Relaxed structures from a DFT study of the recoil ejection of O from the surface of initially bare Ru(0001), then modified (added O: 1.3 per nm²)

They can include metastable forms, forms that only their symmetry keeps from distorting, and reference structures, such as a clean host or a free molecule. Many lattices were held, and may come from another functional. Learned potentials proposed many of the starting structures, and made any amorphous part.

A slab (1 O and 60 Ru atoms), relaxed in r2SCAN with the first 24 atoms held:
61
Lattice="9.3427 0 0 -4.6713 8.091 0 0 0 23.6" pbc="T T F"
Ru 3.114 0 2
Ru 7.786 0 2
Ru 0.779 1.349 2
Ru 5.45 1.349 2
Ru -1.557 2.697 2
Ru 3.114 2.697 2
Ru 0.779 4.045 2
Ru 5.45 4.045 2
Ru -1.557 5.394 2
Ru 3.114 5.394 2
Ru -3.893 6.742 2
Ru 0.779 6.742 2
Ru 1.557 0 4.126
Ru 6.229 0 4.126
Ru -0.779 1.349 4.126
Ru 3.893 1.349 4.126
Ru 1.557 2.697 4.126
Ru 6.229 2.697 4.126
Ru -0.779 4.045 4.126
Ru 3.893 4.045 4.126
Ru -3.114 5.394 4.126
Ru 1.557 5.394 4.126
Ru -0.779 6.742 4.126
Ru 3.893 6.742 4.126
Ru 0.773 1.34 6.241
Ru 5.445 1.343 6.25
Ru 3.112 2.69 6.25
Ru 5.448 4.042 6.245
Ru 0.774 6.733 6.241
Ru -1.56 8.087 6.249
Ru 7.778 2.692 6.259
Ru 0.775 4.033 6.256
Ru -1.557 5.391 6.253
Ru 3.114 5.385 6.259
Ru 5.447 6.741 6.253
Ru 3.105 8.082 6.256
Ru 3.896 1.353 8.347
Ru 6.228 0.016 8.416
Ru -0.782 1.354 8.396
Ru 1.572 2.705 8.416
Ru 6.226 2.687 8.415
Ru 3.885 4.038 8.415
Ru -0.777 4.054 8.401
Ru -3.108 5.405 8.395
Ru 1.564 5.393 8.396
Ru 3.9 6.748 8.402
Ru -0.788 6.757 8.414
Ru -3.097 8.09 8.415
Ru 0.707 1.334 10.439
Ru 5.488 4.111 10.445
Ru 0.802 6.673 10.439
Ru 7.767 0.033 10.466
Ru 5.555 1.347 10.527
Ru 7.766 2.664 10.463
Ru 3.06 2.788 10.527
Ru 0.816 4.046 10.466
Ru -1.583 5.425 10.469
Ru 3.095 5.361 10.463
Ru -3.853 6.735 10.469
Ru -1.615 7.99 10.535
O 3.897 1.356 11.625
